{"formula": "Al7PAs5Sb", "sg": "R3m, #160", "xc": "DFT (PBEsol)", "D_calc [g/cm^3]": 3.629, "average nearest-neighbor distance ⟨d_NN⟩ [Å]": 2.455, "lattice constant a [Å]": 4.043, "c [Å]": 69.44, "average distance from the Al site to its 4 nearest neighbors [Å]": 2.479}
{"formula": "Ta5NbC6", "sg": "Pmmm, #47", "xc": "DFT (PBEsol)", "formation enthalpy [eV atom⁻¹]": -0.7}